DFT results

r2SCAN meta-GGA predicts that InCdNi8Mg18Sb8Te12 (Pm) has a density ρ of 5.56 g/cm^3, an energy above the lowest-energy combination of other phases of 58 meV/atom, a cohesive energy Ec of 3.15 eV atom⁻¹ and an electronic DOS g(EF) of 0.22 per eV per atom.

r2SCAN+rVV10 predicts that Hf2Se3 (Fddd) has a density ρ of 8.93 g/cm^3, a cohesive energy Ec of 5.74 eV atom⁻¹ and an electronic DOS g(EF) of 0.389 per eV per atom.